Simulation summary

## scandium platinum germanide ScPt2Ge (P63/mmc, hexagonal)
r²SCAN results
nearest neighbours (Pt–Ge): 2.57 Å
nearest neighbours (Sc–Pt): 2.83 Å

## EuAlB3O7 (Cmme)
r²SCAN results
nearest neighbours (B–O): 1.39 Å
nearest neighbours (Al–O): 1.81 Å
nearest neighbours (Eu–O): 2.53 Å

## intermetallic BaYPd10 (Pmmm, orthorhombic)
r²SCAN results
nearest neighbours (Pd–Pd): 2.63 Å
nearest neighbours (Y–Pd): 2.92 Å
nearest neighbours (Ba–Pd): 3.19 Å

## Sc2CuAs2 (P63/mmc)
r²SCAN results
nearest neighbours (Cu–As): 2.30 Å
nearest neighbours (Sc–As): 2.71 Å

## Sc4Pd3Al (P4/mmm)
r²SCAN results
nearest neighbours (Sc–Pd): 2.81 Å
nearest neighbours (Sc–Al): 2.94 Å

## hafnium titanium telluride HfTiTe4 (P2/m, monoclinic)
r2SCAN+rVV10 results
nearest neighbours (Ti–Te): 2.79 Å
nearest neighbours (Hf–Te): 2.85 Å

## intermetallic Mg2Au3Al (Cmmm, orthorhombic)
r²SCAN results
nearest neighbours (Au–Al): 2.67 Å
nearest neighbours (Mg–Au): 2.81 Å

## Ti4C3P (R-3m)
r²SCAN results
nearest neighbours (Ti–C): 2.11 Å
nearest neighbours (Ti–P): 2.51 Å

## BaSr2AgCl8 (P-1)
r2SCAN+rVV10 results
nearest neighbours (Ag–Cl): 2.44 Å
nearest neighbours (Sr–Cl): 2.88 Å
nearest neighbours (Ba–Cl): 3.01 Å

## intermetallic TiZnAl2 (P4/mmm, tetragonal)
r²SCAN results
nearest neighbours (Ti–Al): 2.76 Å
nearest neighbours (Zn–Al): 2.76 Å

## zirconium niobium phosphide ZrNb2P (Cmcm, orthorhombic)
r²SCAN results
nearest neighbours (Nb–P): 2.55 Å
nearest neighbours (Zr–P): 2.77 Å

## indium sulfide InS (R3m, rhombohedral)
r2SCAN+rVV10 results
nearest neighbours (In–S): 2.52 Å

## Li3Fe2(PO4)3 (P21/c)
r2SCAN+U results
nearest neighbours (P–O): 1.51 Å
nearest neighbours (Li–O): 1.87 Å
nearest neighbours (Fe–O): 1.90 Å

## Mg3Mn5O4(BO3)4 (P1, triclinic)
r2SCAN+U results
nearest neighbours (B–O): 1.34 Å
nearest neighbours (Mn–O): 1.88 Å
nearest neighbours (Mg–O): 2.00 Å

## cobalt nickel indium nitride Co2NiInN (P4/mmm, tetragonal)
r²SCAN results
nearest neighbours (Co–N): 1.90 Å
nearest neighbours (Ni–N): 1.95 Å
nearest neighbours (Ni–In): 2.68 Å

## manganese zirconium niobium oxide Mn2ZrNbO8 (Cmmm, orthorhombic)
r2SCAN+U results
nearest neighbours (Mn–O): 1.94 Å
nearest neighbours (Nb–O): 1.97 Å
nearest neighbours (Zr–O): 2.07 Å

## niobium molybdenum oxide Nb12MoO33 (P1, triclinic)
r²SCAN results
nearest neighbours (Mo–O): 1.76 Å
nearest neighbours (Nb–O): 1.78 Å

## intermetallic Mg2AgGa3 (Pmm2, orthorhombic)
r²SCAN results
nearest neighbours (Ga–Ga): 2.54 Å
nearest neighbours (Ag–Ga): 2.58 Å
nearest neighbours (Mg–Ag): 2.93 Å
nearest neighbours (Mg–Ga): 2.95 Å

## C20H28CoNa2O26 (P-1)
r2SCAN+U+rVV10 results
nearest neighbours (H–O): 0.97 Å
nearest neighbours (H–C): 1.08 Å
nearest neighbours (C–O): 1.22 Å
nearest neighbours (C–C): 1.39 Å
nearest neighbours (Co–O): 2.04 Å
nearest neighbours (Na–O): 2.28 Å

## SrNbH5 (Pnnm)
r²SCAN results
nearest neighbours (Nb–H): 1.90 Å
nearest neighbours (Sr–H): 2.52 Å

## HgP15 (P-1)
r2SCAN+rVV10 results
nearest neighbours (P–P): 2.18 Å
nearest neighbours (Hg–P): 2.66 Å

## titanium silicide Ti3Si2 (P4/mbm, tetragonal)
r²SCAN results
nearest neighbours (Si–Si): 2.39 Å
nearest neighbours (Ti–Si): 2.55 Å

## Sr2Ca2Sb2O (I4/mmm)
r2SCAN+rVV10 results
nearest neighbours (Ca–O): 2.38 Å
nearest neighbours (Sr–O): 2.79 Å
nearest neighbours (Ca–Sb): 3.28 Å

## KAcCu2H6 (C2/c)
r²SCAN results
nearest neighbours (Cu–H): 1.57 Å
nearest neighbours (Ac–H): 2.57 Å
nearest neighbours (K–H): 2.88 Å